Compound, System, Theory, Net spin on all the C atoms [electrons], Net spin on all the Os atoms [electrons]
cubic diamond (C), "point defect Os_C, -1 charge state, S = 1/2, near-C3v symmetry", DD-PBE0 on HSE06 geometries, 0.73, 0.27